First-principles data

With r2SCAN+rVV10, we obtain for C8H8N4S in #2 an elastic constant (C44) of 3.2 GPa, an elastic constant (C55) of 14.5 GPa, an elastic constant (C66) of 5.6 GPa, an elastic constant (C14) of -1.5 GPa, an elastic constant (C15) of -3.3 GPa and an elastic constant (C16) of -2.8 GPa.

With DFT-r2SCAN, we obtain for Sr6SnSi2 in Immm a mean Bader charge (Sr) of 1.19 e, a mean Bader charge (Sn) of -2.30 e and a mean Bader charge (Si) of -2.05 e.

With r2SCAN + SOC, we obtain for C2H7NaO4S2 in Pna21 a r2SCAN gap with the coupling of 4.86 eV.

Calculations on WMn3O6 in #148 with r2SCAN+U yield a mean electron effective mass of 1.50 electron masses.

With r2SCAN+U, we obtain for Ni2CuNaF8 in #65 a hole mass (along a) of 5.9 m_e and a hole mass (along b) of 16 m_e.

With r2SCAN+rVV10, we obtain for Al4MnHgSe8 in #81 a hole mass (in the ab plane) of 3.1 m_e and a hole mass (along c) of 2.0 m_e.

Calculations on MgCs2H4 in #62 with DFT-HSE06 yield a calculated least direct gap of 4.87 eV and a calculated band gap with spin-orbit coupling of 4.86 eV.

With r2SCAN+rVV10 shifted to the HSE06 gap, we obtain for LiGeVTe3 in #11 a refractive index at 589 nm (along b) of 4.11, a refractive index at 589 nm (at 18° from c) of 3.95 and a refractive index at 589 nm (at 28° from a) of 4.05.